DFT results

CaF₆LuNa [P3]; DD-RSH-CAM with spin-orbit coupling; calculated excess of the least direct gap over the band gap by DD-RSH-CAM: 0.00 eV
AlSiSe3 [R-3]; DD-RSH-CAM with spin-orbit coupling; calculated excess of the least direct gap over the band gap by DD-RSH-CAM: 0.38 eV
CaCdCl₆Pb [P-6]; DD-RSH-CAM with spin-orbit coupling; calculated excess of the least direct gap over the band gap by DD-RSH-CAM: 0.07 eV
BaCd2P2 [P-3m1]; DD-RSH-CAM with spin-orbit coupling; calculated excess of the least direct gap over the band gap by DD-RSH-CAM: 0.00 eV
Li3InBr6 [C2/m]; DD-RSH-CAM with spin-orbit coupling; calculated excess of the least direct gap over the band gap by DD-RSH-CAM: 0.00 eV
BaB2Se6 [Cmce]; DD-RSH-CAM with spin-orbit coupling; calculated excess of the least direct gap over the band gap by DD-RSH-CAM: 0.00 eV
Ga₂P₄Sr₃ [Pnnm]; DD-RSH-CAM with spin-orbit coupling; calculated excess of the least direct gap over the band gap by DD-RSH-CAM: 0.00 eV
Cs2MgH4 [I4/mmm]; DD-RSH-CAM with spin-orbit coupling; calculated excess of the least direct gap over the band gap by DD-RSH-CAM: 0.20 eV
K₃P₇ [R3m]; DD-RSH-CAM; calculated excess of the least direct gap over the band gap by DD-RSH-CAM: 0.14 eV
Ca3N2 [R-3c]; DD-RSH-CAM; calculated excess of the least direct gap over the band gap by DD-RSH-CAM: 0.07 eV
Cs₅N₃Se₂ [I4/mcm]; DD-RSH-CAM with spin-orbit coupling; calculated excess of the least direct gap over the band gap by DD-RSH-CAM: 0.00 eV
AsBaK [P4/nmm]; DD-RSH-CAM with spin-orbit coupling; calculated excess of the least direct gap over the band gap by DD-RSH-CAM: 0.00 eV
Rb2Hg3Se4 [Ibam]; DD-RSH-CAM with spin-orbit coupling; calculated excess of the least direct gap over the band gap by DD-RSH-CAM: 0.04 eV
BrCl₄Cs₂Sb [Cm]; DD-RSH-CAM with spin-orbit coupling; calculated excess of the least direct gap over the band gap by DD-RSH-CAM: 0.33 eV
barium copper sulfur fluoride (BaCuSF) [P4/nmm]; DD-RSH-CAM with spin-orbit coupling; calculated excess of the least direct gap over the band gap by DD-RSH-CAM: 0.00 eV
beryllium chloride (BeCl₂) [I-43m]; DD-RSH-CAM; calculated excess of the least direct gap over the band gap by DD-RSH-CAM: 0.03 eV
Ruddlesden-Popper HfO₄Sr₂ [I4/mmm]; DD-RSH-CAM with spin-orbit coupling; calculated excess of the least direct gap over the band gap by DD-RSH-CAM: 0.21 eV
zircon-type ZrSiO₄; DD-RSH-CAM with spin-orbit coupling; calculated excess of the least direct gap over the band gap by DD-RSH-CAM: 0.33 eV
LiZnP [F-43m]; DD-RSH-CAM with spin-orbit coupling; calculated excess of the least direct gap over the band gap by DD-RSH-CAM: 0.79 eV
rock-salt silver(I) chloride; DD-RSH-CAM with spin-orbit coupling; calculated excess of the least direct gap over the band gap by DD-RSH-CAM: 2.01 eV
Cs2Tl3I5Br2 [P4/mmm]; DD-RSH-CAM with spin-orbit coupling; calculated excess of the least direct gap over the band gap by DD-RSH-CAM: 0.00 eV
InNaS₂ [R-3m]; DD-RSH-CAM with spin-orbit coupling; calculated excess of the least direct gap over the band gap by DD-RSH-CAM: 0.24 eV
BrLuSe [Pmmn]; DD-RSH-CAM with spin-orbit coupling; calculated excess of the least direct gap over the band gap by DD-RSH-CAM: 0.00 eV
calcium hydride iodide (CaHI) [P4/nmm]; DD-RSH-CAM with spin-orbit coupling; calculated excess of the least direct gap over the band gap by DD-RSH-CAM: 0.53 eV